First-principles data

- (11-28) TB in WC-type TaN: r²SCAN (remark: not checked against measurements) GB energy 2.765 J/m^2, GB excess volume per unit area 0.35 Å
- gas-phase reaction e + MoH2F4 → MoH2F3 + F⁺ + 2e: CCSD(T)//ωB97X-D3(BJ) (remark: not checked against measurements) thermochemical threshold at 0 K 20.98 eV
- AlN with dual cation substitution by Ca (16.7%) and Zr (16.7%) in the layered-hexagonal (h-BN-type) phase, layers held planar, relaxed lattice parameters and positions (zero stress), one Al32Ca8Zr8N48 SQS, no configurational averaging: LDA (remark: not checked against measurements) energy difference from the wurtzite phase, E − E_wurtzite 113.4 meV per formula unit
- fluorinated alpha-Al2O3(0001), 10.2 F/nm², reaction Al* + F* + C2H6(g) → Al(C2H5)* + HF(g) at a top Al atom (originally bonded to 3 F and 3 O), rebuilt surface structure, A_cell = 1.37 nm²: RPBE//r2SCAN+rVV10 (remark: not checked against measurements; a state may be metastable; the starting site has a lower form; the surface has many rebuilt forms, and lower ones may exist) reaction energy of the ligand uptake step 1.98 eV
- the reaction MoO2I2* + Si* → MoO2I* + SiI* on Mo(110): harmonic transition-state theory on rev-vdW-DF2 (remark: this method missed its lab check on barriers; a bond is so stretched that an adsorbate may be little more than its pieces) base-10 logarithm of the per-site reverse rate constant in s⁻¹ at 300 °C and unit coverages 8.3
- SiC in F-43m, Al on Si's site at the intrinsic stacking fault on (111), net charge -1, measured from its energy in the bulk on whichever side of the polar fault is lower in energy: HSE06 on r2SCAN geometries (VASP) (remark: not checked against measurements; uncertain by about 0.01 eV from the potential step across the fault) E_site at d = 0.3 Å from the fault center (cation-face side, hexagonal layer) 0.038 eV, E_site (hexagonal stacking, 2.2 Å from the fault midplane toward the anion face) -0.035 eV
- amorphous InGaZnO4, O atom (bonded to 1 In and 2 Ga; 3.39 Å from the defect) at interstitial H (charge -1; as a hydroxyl; nearest metals Ga at 2.2 Å, Ga at 2.5 Å, Ga at 2.7 Å, Zn at 2.8 Å and In at 3.0 Å): LAK on r2SCAN geometries (remark: such values missed their lab check; a learned potential made the glass; metals trap two of the electrons, and in HSE06 such forms are almost never as stable as charge +1; includes a lasting rearrangement of the glass) ¹⁷O quadrupole coupling C_Q (eQV_zz/h) 4.70 MHz
- OH on S's site in free-standing monolayer GaS: HSE06 stable defect charge q (E_F = midgap) 1 e, highest stable charge state 1 e, most negative thermodynamically stable charge -1 e
- AlN in P6_3mc, cleavage through a sheet of interstitial He in the (10-10) plane, hexagonal wurtzite, helium sheet concentration 1.62 atoms per nm² or 1 for every 4 primitive 2D cells, uncharged cell, split between atomic planes spaced 1.79 Å, each surface exposing both Al and N: HSE06 on r2SCAN geometries (remark: not checked against measurements; may depend on the slab's thickness) E_seg per He atom (bulk → relaxed cleavage surface, negative values weaken cohesion) -2.14 eV, relaxed (W_sep − W_sep,pure)/W_sep,pure -11.9 %, relaxed work of separation W_sep (both surfaces combined) 4.12 J/m^2
- aqueous conversion of [Si(C3H2O4)2(OH)(H2O)]⁻ (octahedral, singlet, ligand bound by 4 carboxyl O) to [Si(C3H2O4)(C3H3O4)(OH)2]⁻ (trigonal bipyramidal, singlet, ligand bound by 3 carboxyl O, protonated at carboxyl O), balanced by liquid water; ligand, in any protonation state: malonate: ωB97M-V/SMD//B3LYP-D4 with no outer waters (remark: not checked against measurements) standard free energy change ΔG° at 25 °C -9.3 kJ/mol
- gas-phase reaction SbMe2(OEt) → SbMe2 + OEt: CCSD(T)//PBE0-D3(BJ) (remark: not checked against measurements) reaction enthalpy for bond cleavage at 298 K 297.1 kJ/mol
- KC8 in Fddd, r2SCAN-optimized geometry with lattice parameters a < b < c: PBEsol G/A (ballistic) across (001) 0.0791 ×10¹⁵ S/m², G/A (ballistic) across (100) 0.491 ×10¹⁵ S/m², G/A (ballistic) across (010) 0.469 ×10¹⁵ S/m², G/A (ballistic) across (110) 0.471 ×10¹⁵ S/m², G/A (ballistic) across (101) 0.479 ×10¹⁵ S/m², G/A (ballistic) across (011) 0.437 ×10¹⁵ S/m²
- porous organosilicate glass (SiCOH) with a CH3:Si ratio of 2:3 (Si27C18O45H54 model), reaction Si-CH3 + HCl → Si-Cl + CH4 of one molecule with one Si-CH3 bond, at the top of the barrier for cleaving one typical 1.83 Å bond between the attacked Si center with 3 O and 1 C ligands and a leaving C connected to 3 H and 1 Si at 110, 111 and 111 degrees to that bond: r2SCAN+rVV10 (remark: the glass is a bond-switching model) net Bader charge of the silicon atom under attack 3.17 e, q_Bader(leaving C) -0.59 e, net Bader charge on the reacting molecule's Cl -0.69 e, QTAIM charge of the transferred H atom 0.17 e
- a single In adatom on graphene: PBEsol (remark: the same calculation in r2SCAN+rVV10 missed its lab check on barriers) ΔE_hop, easy direction 0.102 eV
- gas-phase reaction Sc(OEt)3 + NH3 → Sc(NH2)(OEt)2 + EtOH: transition-state theory on ωB97M-V//PBE0-D3(BJ) (remark: not checked against measurements; the saddle lies below the separated products; the reactants first form a complex; the barrier from the reactants' complex may be much higher) base-10 logarithm of the per-molecule reaction rate in s⁻¹ at 200 °C and p(co-reactant) = 100 Pa -1.1, base-10 logarithm of the per-molecule reaction rate in s⁻¹ at 300 °C and p(co-reactant) = 100 Pa 0.4, base-10 logarithm of the per-molecule reaction rate in s⁻¹ at 400 °C and p(co-reactant) = 100 Pa 1.4
- Co(PF3)2⁺ + PF3⁻ channel in the electron-impact ion-pair dissociation of gas-phase Co(PF3)3: r2SCAN-D4//ωB97X-D3(BJ) (remark: not checked against measurements) thermochemical threshold at 0 K 8.87 eV
- the gas-phase dissociative electron attachment e⁻ + Ge(OH)(Me-amd) → Ge(OH) + Me-amd⁻, Me-amd: N,N'-dimethylacetamidinato: B2GP-PLYP-D3(BJ)//ωB97X-D3(BJ) (remark: not checked against measurements) thermochemical threshold at 0 K 2.06 eV
- one Cl atom replacing one O atom in amorphous In-Ga oxide (In:Ga atomic ratio 1:2): HSE06 (remark: a learned potential made the glass; not checked against measurements; some of its traps are shallow in r2SCAN, and may ionise in a larger cell) standard deviation of the (+1/-1) charge transition level over sites 0.23 eV
- bond-switching model of amorphous SiO2 at normal density, one H2O molecule, most favorable site in one cell, center to nearest glass atom 2.62 Å before insertion, shortest contact after insertion 2.00 Å for H–O, no thermal motion: r2SCAN+rVV10 (remark: the glass is a bond-switching model) rigid-host harmonic ω_max of the guest 3800 cm-1, 2nd highest harmonic vibrational wavenumber of the guest in the rigid glass 3710 cm-1, 3rd highest harmonic frequency of the guest (host atoms fixed) 1610 cm-1, 4th highest harmonic frequency of the guest (host atoms fixed) 450 cm-1, 5th highest harmonic frequency of the guest (host atoms fixed) 430 cm-1, 6th highest harmonic frequency of the guest (host atoms fixed) 340 cm-1
- gas-phase bond fission of GeH2(CF3) yielding GeH(CF3) + H: ωB97M-V//ωB97X-D3(BJ) (remark: not checked against measurements) BDE at 0 K 2.23 eV
- loss of CH3* from Al(CH3)* to leave Al* on the Ru(10-15) facet: RPBE//rev-vdW-DF2 intrinsic activation energy of the surface step, from the adsorbed reactant 0.36 eV
- gas-phase ion-pair formation e⁻ + RuEt(CO) → RuEt⁻ + CO⁺ + e⁻: r2SCAN-D4//ωB97X-D3(BJ) (remark: not checked against measurements) thermochemical threshold at 0 K 15.81 eV
- amorphous In-Ga-Zn-O (In:Ga:Zn = 5:1:6), O atom (bonded to 2 In and 2 Zn; 3.64 Å from the defect) (the higher in coupling of 2 such) at an O vacancy holding one H (charge -1; as H on metal; the missing O was bonded to 1 In, 1 Ga and 1 Zn; nearest metals In at 1.7 Å, In at 2.0 Å, In at 2.3 Å, Zn at 2.3 Å and Zn at 3.7 Å): r²SCAN (remark: such values missed their lab check; a learned potential made the glass; the structure isn't a minimum in HSE06; metals trap two of the electrons, and in HSE06 such forms are almost never as stable as charge +1) ¹⁷O quadrupole coupling C_Q (eQV_zz/h) -3.23 MHz, quadrupole asymmetry parameter η 0.47
- β-Si3N4, H_i–B_Si complex, charge 0, C1 symmetry, local vibrational mode: the 2nd highest of 4, a bend or wag of H across its bond to N: RPBE at r2SCAN's lattice harmonic vibrational frequency 1249 cm-1
- RhSi in Pnma, Si-rich by 0.2 at.%: PBEsol + transition-state theory with r2SCAN vibrations (remark: the same calculation in r2SCAN missed its lab check on diffusion in compounds; a lower path may exist) activation energy for net-transport (non-tracer) diffusion of whole formula units along the b axis at 300 °C 2.93 eV, log10 D_b of whole formula units (D_b in cm²/s, net transport along b, not tracer) at 100 °C -43.7, log10 D_b of whole formula units (D_b in cm²/s, net transport along b, not tracer) at 300 °C -29.9, log10 D_b of whole formula units (D_b in cm²/s, net transport along b, not tracer) at 400 °C -26.1
- amorphous In-Ga-Zn-O (In:Ga:Zn = 3:1:2), O atom (neighbours In at 2.08 Å (which has 6 O), In at 2.10 Å (5 O), In at 2.10 Å (5 O)), pristine, quenched model 4: LAK ΔSCF on r2SCAN geometries (remark: not checked against measurements; a learned potential made the glass) ΔE_B(O 1s) with respect to the pristine-film O average -0.80 eV
- gas-phase reaction Ti(NMe2)3(NiPr2) → Ti(NHiPr)(NMe2)3 + propene: transition-state theory on ωB97M(2)//PBE0-D3(BJ) (remark: not checked against measurements) log10 of the HPL rate constant k∞ in s⁻¹ at 200 °C -18.5, log10 of the HPL rate constant k∞ in s⁻¹ at 300 °C -12.9, log10 of the HPL rate constant k∞ in s⁻¹ at 400 °C -9.0
- the reaction CH3CH(CH3)O* → CH3C(CH3)O* + H* on Si-terminated C49-TiSi2(021) (axes a < c < b): harmonic transition-state theory on RPBE//rev-vdW-DF2 (remark: the surface itself rearranges) base-10 logarithm of the per-site reverse rate constant in s⁻¹ at 300 °C and unit coverages 6.1
- SiCl4 adsorbate on monoclinic HfO2(001) bearing 7.6 bridging F per nm² from fluorination, undissociated, 0.95 molecules/nm²: ωB97M-V//r2SCAN+rVV10 (remark: not checked against measurements; one of several forms of this termination; the surface is metastable, as it has a lower form; at best metastable, as a reacted form is lower in r2SCAN+rVV10) E_ad (negative values indicate attraction to the surface) -0.61 eV
- amorphous In-Ga-Zn-O (In:Ga:Zn = 4:1:1), O atom (of a hydroxyl; neighbours Ga at 1.84 Å (which has 4 O), In at 2.20 Å (6 O); H at 0.967 Å; 0.97 Å from the defect) at interstitial H (charge -1; as a hydroxyl; nearest metals Ga at 2.5 Å, Zn at 2.7 Å, In at 2.7 Å, Zn at 3.1 Å and In at 3.2 Å): HSE06 on r2SCAN geometries (remark: such values missed their lab check; a learned potential made the glass; it may ionize in a larger cell; metals trap two of the electrons, and in HSE06 such forms are almost never as stable as charge +1; the sign means little, as η is near 1) ¹⁷O quadrupole coupling C_Q (eQV_zz/h) 7.40 MHz, quadrupole asymmetry parameter η 1
- gas-phase reaction Si(OMe)3(Me-amd) → Si(OMe)3 + Me-amd, Me-amd: N,N'-dimethylacetamidinato: ωB97M-V//PBE0-D3(BJ) (remark: not checked against measurements) reaction enthalpy for bond cleavage at 298 K 440.1 kJ/mol, Gibbs free energy change of the reaction at 298 K and 1 bar 378 kJ/mol, Gibbs free energy change of the reaction at 500 K and 1 bar 334 kJ/mol, Gibbs free energy change of the reaction at 700 K and 1 bar 292 kJ/mol
- neutral Nb atom interacting with a neutral Xe atom in vacuum, b = 0 trajectory on the lowest electronic state found, as a function of relative translational energy: scalar-relativistic LDA (remark: not checked against measurements) classical turning point at 1000 eV 0.709 Å, classical turning point at 3000 eV 0.507 Å